Calculated properties

PBEsol predicts that ordered PbS₀.₅Se₀.₅ (P4/nmm) (-0.75% equibiaxial strain in (001)) has an energy relative to the unstrained cell of 1.491 meV/atom and a mean in-plane stress, positive in tension of -1.153 GPa.
PBEsol gives ordered InTe₀.₅S₀.₅ (Fmmm) (-1% equibiaxial strain in (001)) an energy relative to the unstrained cell of 1.218 meV/atom and a mean in-plane stress, positive in tension of -0.679 GPa.
RPBE gives magnesium cadmium zinc oxide (MgCd₂ZnO₄) (Pm) (+3.6% shear deformation between [100] and [010]) an energy relative to the unstrained cell of 1.601 meV/atom and a shear stress of 0.936 GPa.
MACE-MPA-0 (machine-learned potential) predicts that Cu₅Zn intermetallic (P3̄m1) (-2.4% equibiaxial strain in (112̄0)) has an energy relative to the unstrained cell of 9.718 meV/atom and a mean in-plane stress, positive in tension of -5.276 GPa.
PBE+D3 gives ordered SnS₁.₅Se₀.₅ (Cm) (+1.5% equibiaxial strain in (100)) an energy relative to the unstrained cell of 4.298 meV/atom and a mean in-plane stress, positive in tension of 1.884 GPa.
PET-OMat-S (machine-learned potential) gives Ge-IV (+3% equibiaxial strain in (110)) an energy relative to the unstrained cell of 13.37 meV/atom and a mean in-plane stress, positive in tension of 3.142 GPa.
MACE-MPA-0 (machine-learned potential) predicts that vanadium aluminum oxide (VAlO₃) (R32) (uniaxial strain ε = +3% along [112̄0]) has an energy relative to the unstrained cell of 5.878 meV/atom and a uniaxial stress, positive in tension of 6.556 GPa.
SevenNet-0 (machine-learned potential) gives HfGeO₄ (Cmmm) (+1% equibiaxial strain in (001)) an energy relative to the unstrained cell of 2.459 meV/atom and a mean in-plane stress, positive in tension of 3.449 GPa.
PBEsol predicts that titanium platinum nickel silicide (TiPt₂NiSi₄) (Pm) (+2% (010) biaxial strain, out-of-plane dimension fixed) (remark: doubtful) has an energy relative to the unstrained cell of 12.65 meV/atom.
PBEsol predicts that a sheet of PtSSe (-1% biaxial strain in its plane) has an energy relative to the unstrained cell of 2.680 meV/atom and a mean in-plane stress, positive in tension of -1.024 N/m.
LDA gives K2Te (Fm-3m) (-0.5% biaxial strain in the (110) plane) an energy relative to the unstrained cell of 0.177 meV/atom and a mean in-plane stress, positive in tension of -0.140 GPa.
PET-OMat-S (machine-learned potential) gives InGaSb2 (P3m1) (+2% uniaxial strain along [11-20], other dimensions held) an energy relative to the unstrained cell of 2.704 meV/atom and a uniaxial stress, positive in tension of 1.285 GPa.
rigid-ion Morse (force field) gives BaSrZr2O6 (Amm2) (+4.5% shear strain between [010] and [001]) (remark: doubtful) an energy relative to the unstrained cell of 14.31 meV/atom and a shear stress of 7.023 GPa.
PBEsol predicts that silver bismuth chromium oxide (AgBiCr₂O₈) (I4̄) (+5.4% shear deformation between [100] and [001]) has an energy relative to the unstrained cell of 3.160 meV/atom and a shear stress of 1.515 GPa.
SevenNet-l3i5+D3(BJ) (machine-learned potential) predicts that lanthanum yttrium oxide (LaYO₃) (P3m1) (-1.5% (101̄0) biaxial strain, out-of-plane dimension fixed) has an energy relative to the unstrained cell of 5.644 meV/atom and a mean in-plane stress, positive in tension of -4.169 GPa.
LDA gives Sn₂GeSeTe₂ (P3̄m1) (-1.5% equibiaxial strain in (101̄0)) an energy relative to the unstrained cell of 3.867 meV/atom and a mean in-plane stress, positive in tension of -1.521 GPa.